a-InGaZnO (In:Ga:Zn = 1:2:1), In atom (neighbours O at 2.13, 2.15, 2.16, 2.19, 2.20 and 2.26 Å; nearest metal Zn at 2.90 Å; 5.13 Å from the defect) at an O vacancy with one H 3.8 Å away (charge 0; as H on metal; the missing O was bonded to 1 In and 2 Ga; the metals nearest to the vacant site are In at 1.5 Å, Ga at 1.8 Å, Zn at 2.3 Å, Ga at 2.8 Å and Zn at 3.7 Å) by LAK on r2SCAN geometries (remark: not checked against measurements; a learned potential made the glass; the isotropic part lacks core polarization; this form is never the stable one in HSE06) => isotropic ¹¹⁵In hyperfine coupling 40.4 MHz, principal ¹¹⁵In hyperfine value (smallest in size) 37.6 MHz, principal ¹¹⁵In hyperfine value (middle in size) 37.7 MHz, principal ¹¹⁵In hyperfine value (largest in size) 45.8 MHz
amorphous In-Ga mixed oxide with a molar In-to-Ga ratio of 1:2, In atom (neighbours O at 2.08, 2.16, 2.20 and 2.44 Å; nearest metal Ga at 3.06 Å; 2.11 Å from the defect) with the most spin in its sphere at an O vacancy holding one H (charge 0; as H on metal; the missing O was bonded to 1 In and 2 Ga; nearest metals Ga at 1.7 Å, In at 2.1 Å, Ga at 2.4 Å, In at 3.0 Å and Ga at 3.6 Å) by LAK on r2SCAN geometries (remark: not checked against measurements; a learned potential made the glass; it may ionize in a larger cell; the isotropic part lacks core polarization; this form is never the stable one in HSE06) => isotropic ¹¹⁵In hyperfine coupling 6088 MHz, principal ¹¹⁵In hyperfine value (smallest in size) 6004 MHz, principal ¹¹⁵In hyperfine value (middle in size) 6011 MHz, principal ¹¹⁵In hyperfine value (largest in size) 6251 MHz
amorphous In-Ga mixed oxide with a molar In-to-Ga ratio of 1:5, In atom (neighbours O at 2.09, 2.14, 2.20, 2.26, 2.31 and 2.33 Å; H at 2.17 Å; nearest metal Ga at 2.92 Å; 2.17 Å from the defect) at an O vacancy with one H 3.3 Å away (charge 0; as H on metal; the missing O was bonded to 3 Ga; the metals nearest to the vacant site are Ga at 1.4 Å, Ga at 1.8 Å, Ga at 2.2 Å, Ga at 3.2 Å and Ga at 3.6 Å) by r2SCAN (remark: not checked against measurements; a learned potential made the glass; this method's Ga and In couplings were 30 to 70% too small in two measured radicals; the isotropic part lacks core polarization; this form is never the stable one in HSE06) => isotropic ¹¹⁵In hyperfine coupling 86.8 MHz, principal ¹¹⁵In hyperfine value (smallest in size) 84.0 MHz, principal ¹¹⁵In hyperfine value (middle in size) 84.4 MHz, principal ¹¹⁵In hyperfine value (largest in size) 92.1 MHz
amorphous InGaZnO4 generated with a cooling rate of 270 K/ps, In atom (neighbours O at 2.06, 2.08, 2.12, 2.22, 2.41 and 2.44 Å; nearest metal Zn at 2.99 Å; 5.47 Å from the defect) at an O vacancy holding one H (charge 0; as H on metal; the missing O was bonded to 1 In, 1 Ga and 1 Zn; nearest metals Ga at 1.3 Å, Zn at 2.2 Å, In at 2.3 Å, In at 3.1 Å and Ga at 3.5 Å) by HSE06 on r2SCAN geometries (remark: not checked against measurements; a learned potential made the glass; it may ionize in a larger cell; this method's Ga and In couplings were 30 to 70% too small in two measured radicals; the isotropic part lacks core polarization; this form is never the stable one in HSE06) => isotropic ¹¹⁵In hyperfine coupling 53.7 MHz, principal ¹¹⁵In hyperfine value (smallest in size) 53.1 MHz, principal ¹¹⁵In hyperfine value (middle in size) 53.3 MHz, principal ¹¹⁵In hyperfine value (largest in size) 54.8 MHz
a-InGaZnO (In:Ga:Zn = 2:1:3), In atom (neighbours O at 2.11, 2.13, 2.18, 2.22, 2.27 and 2.36 Å; nearest metal In at 3.07 Å; 4.39 Å from the defect) at an O vacancy with one H 2.1 Å away (charge 0; as H on metal; the missing O was bonded to 2 In, 1 Ga and 1 Zn; the metals nearest to the vacant site are In at 1.7 Å, In at 1.8 Å, Ga at 2.5 Å, Zn at 2.6 Å and Zn at 3.2 Å) by r2SCAN (remark: not checked against measurements; a learned potential made the glass; this method's Ga and In couplings were 30 to 70% too small in two measured radicals; the isotropic part lacks core polarization; this form is never the stable one in HSE06) => isotropic ¹¹⁵In hyperfine coupling -25.7 MHz, principal ¹¹⁵In hyperfine value (smallest in size) -25.1 MHz, principal ¹¹⁵In hyperfine value (middle in size) -25.8 MHz, principal ¹¹⁵In hyperfine value (largest in size) -26.3 MHz
amorphous In-Zn mixed oxide with a molar In-to-Zn ratio of 1:5, In atom (neighbours O at 2.07, 2.08, 2.13, 2.14 and 2.18 Å; nearest metal Zn at 2.82 Å; 5.03 Å from the defect) at an O vacancy holding one H (charge 0; as H on metal; the missing O was bonded to 2 In and 1 Zn; nearest metals Zn at 2.0 Å, In at 2.1 Å, In at 2.6 Å, Zn at 2.8 Å and Zn at 3.0 Å) by r2SCAN (remark: not checked against measurements; a learned potential made the glass; it may ionize in a larger cell; this method's Ga and In couplings were 30 to 70% too small in two measured radicals; the isotropic part lacks core polarization; this form is never the stable one in HSE06) => isotropic ¹¹⁵In hyperfine coupling 99.0 MHz, principal ¹¹⁵In hyperfine value (smallest in size) 95.0 MHz, principal ¹¹⁵In hyperfine value (middle in size) 96.0 MHz, principal ¹¹⁵In hyperfine value (largest in size) 105 MHz
a-InGaZnO (In:Ga:Zn = 2:1:1), In atom (neighbours O at 2.08, 2.10, 2.12 and 2.38 Å; nearest metal Ga at 3.13 Å; 1.92 Å from the defect) with the most spin in its sphere at an O vacancy with one H 2.3 Å away (charge 0; as H on metal; the missing O was bonded to 4 In; the metals nearest to the vacant site are In at 1.9 Å, In at 2.3 Å, In at 2.6 Å, In at 2.8 Å and In at 3.5 Å) by HSE06 on r2SCAN geometries (remark: not checked against measurements; a learned potential made the glass; this method's Ga and In couplings were 30 to 70% too small in two measured radicals; the isotropic part lacks core polarization; this form is never the stable one in HSE06) => isotropic ¹¹⁵In hyperfine coupling 3417 MHz, principal ¹¹⁵In hyperfine value (smallest in size) 3324 MHz, principal ¹¹⁵In hyperfine value (middle in size) 3327 MHz, principal ¹¹⁵In hyperfine value (largest in size) 3599 MHz